Computed values

Calculations on YTeBr (Pmmn) (gap: HSE06) with the Bethe-Salpeter equation (on r2SCAN's bands) yield an E(S1) − E(T1) of 25.3 meV.